First-principles data

Task: estimate the r²SCAN result for GaN (wurtzite), Zn content 16.7% and Hf content 16.7% of cation sites (no applied stress, one SQS realization with cell contents Ga32Zn8Hf8N48, uniformly poled (one domain)) (remark: the same calculation in r2SCAN+rVV10 missed its lab check).
Answer: 33 component of the piezoelectric strain tensor d 8.0 pm/V, 31 component of the piezoelectric strain tensor d -3.2 pm/V, 15 component of the piezoelectric strain tensor d -3.1 pm/V and substrate-clamped piezoelectric response d33,f along c 5.35 pm/V

Q: What does LDA give for La/Nb co-substituted Pca2₁ HfO2 (La on 3.12% of cation sites, Nb on 3.12% of cation sites) (fully relaxed, one Hf30LaNbO64 special quasirandom structure (SQS), single-domain, x_1 along the long axis and x_3 along P, with P referenced to fluorite) (remark: not checked against measurements)?
A: The 33 component of the piezoelectric strain tensor d is -2.9 pm/V, the 31 component of the piezoelectric strain tensor d is -1.9 pm/V, the 32 component of the piezoelectric strain tensor d is -1.6 pm/V, the 15 component of the piezoelectric strain tensor d is -1.7 pm/V, the 24 component of the piezoelectric strain tensor d is 8.1 pm/V and the substrate-clamped piezoelectric response d33,f along c is -4.11 pm/V.